Computed values

When substitutional S–V_Al pair diffusion along the Σ3 (111)[1-10] symmetric tilt grain boundary in CsCl-type IrAl is calculated with RPBE (remark: not checked against measurements), the segregation energy from the same defect in bulk IrAl (negative if bound) is 0.19 eV.
When SiH3CH3 adsorbed on Si-terminated C54-TiSi2(111) precovered with 3.9 (Cp) per nm² (1.82 nm² cell) is calculated with rev-vdW-DF2 (remark: this method missed its lab check on clean surfaces; the layer has a lower arrangement that the search missed), the adsorption energy (negative if bound) is -0.32 eV.